Calculated properties

HSE06 run on c-indium(III) oxide, pair made of a vacancy on the oxygen sublattice and interstitial hydrogen (V_O–H_i) (remark: the atom fills the vacancy) finished: binding energy E_b for E_F at the CBM (positive = bound) = 0.54 eV, binding energy E_b for neutral pair from neutral constituents (positive = bound) = 0.54 eV
HSE06 run on monoclinic zirconium dioxide (P2_1/c), pair made of zirconium-site hafnium and zirconium-site lanthanum (Hf_Zr–La_Zr) finished: binding energy E_b for E_F at midgap (positive = bound) = 0.01 eV, binding energy E_b for E_F at the CBM (positive = bound) = 0.01 eV, binding energy E_b for neutral pair from neutral constituents (positive = bound) = 0.04 eV
PBE0 run on monoclinic ordered Hf0.5Zr0.5O2 (Pc), pair made of oxygen-site fluorine and a vacancy on the zirconium sublattice (F_O–V_Zr), ordered arrangement of the alloy atoms (remark: F_O–v_Zr(+1) can rearrange into a lower defect; the host may rearrange around F_O–v_Zr(+1); F_O–v_Zr can rearrange into a lower defect; v_Zr(0) can rearrange into a lower defect; the host may rearrange around v_Zr(0); v_Zr can rearrange into a lower defect) finished: binding energy E_b for F_O^{•} + V_Zr^{×} ⇌ (F_O-V_Zr)^{•} (positive = bound) = 0.54 eV
HSE06 run on c-boron nitride, pair made of nitrogen-site sulfur and interstitial hydrogen (S_N–H_i) (remark: S_N–H_i(+2) is lower with its parts further apart) finished: binding energy E_b for S_N^{•} + H_i^{•} ⇌ (S_N-H_i)^{••} (positive = bound) = -1.22 eV